DFT results

monoclinic (P21/c) HfO2 with Al on 12.5% of the cation sites and compensating vacancies on 3.12% of the O sites, with the dopants clustered on neighbouring sites (no applied stress or strain, modeled with a Hf$_{28}$Al$_4$O$_{62}$ cell) was studied in r2SCAN+rVV10, where its mean Born effective charge of Al equals 3.33 e, its mean Born effective charge of Hf equals 5.02 e and its mean Born effective charge of O equals -2.48 e.